PBE gives RbInO$_{2}$ [I-42d, No. 122] a crystal density of 4.77 g/cm^3, an energy relative to the most stable decomposition products of -26 meV atom⁻¹ and an atomisation energy per atom of 3.81 eV atom⁻¹.
r2SCAN+rVV10 gives Hg2As2PBr [C2/c] an E$_{form}$ of -0.22 eV atom⁻¹.
r2SCAN predicts that Cs2BiNbO6 [C2/m] has a crystal density of 5.88 g/cm^3 and an atomisation energy per atom of 4.67 eV atom⁻¹.
r2SCAN+U gives V5F12 [P312] a crystal density of 3.92 g/cm^3 and a DOS at E$_{F}$ of 0.52 per eV per atom.
r2SCAN+rVV10 predicts that CsMnScSe3 [Cmcm] has a V/N of 28.0 Å^3/atom.
r2SCAN+rVV10 predicts that Mg(HF$_{2}$)$_{2}$ [P4/nbm, No. 125] has a theoretical band gap E$_{g}$ of an isolated single layer of 9.01 eV.
r2SCAN gives ScFe$_{3}$N [P4/mmm, No. 123] an E$_{form}$ of -0.64 eV atom⁻¹.
r2SCAN gives Cs$_{3}$BaClF$_{4}$ [I4/mcm, No. 140] an E$_{form}$ of -2.98 eV atom⁻¹.
r2SCAN gives ordered Cs$_{1.5}$Li$_{0.5}$S [P2$_{1}$/m, No. 11] a magnetic moment per atom of 0.00 Bohr magnetons per atom.
HSE06 gives TlFeSe$_{2}$ [C2/m, No. 12] a theoretical lowest direct bandgap of 1.92 eV.
HSE06 gives chalcopyrite CuInSe2 [I-42d] a theoretical band gap of 0.75 eV. Measurements on CuInSe2 (I-42d) find a band gap of 1.04 eV (298 K).
r2SCAN+U gives RbMnF$_{6}$ [P-1, No. 2] a V/N of 14.8 Å^3/atom.
r2SCAN predicts that cubic CsMnF3 [Pm-3m] has an E$_{form}$ of -2.98 eV atom⁻¹.
r2SCAN+rVV10 gives Ca$_{2}$AuBi [P2$_{1}$/m, No. 11] a B$_{0}$ of 46 GPa.
PBE predicts that CaCo2P2 [I4/mmm] (no spin) has a B$_{0}$ of 73 GPa.
r2SCAN+U predicts that Li$_{2}$MnCl$_{4}$ [Imma, No. 74] has a magnetic moment per atom of 0.71 Bohr magnetons per atom.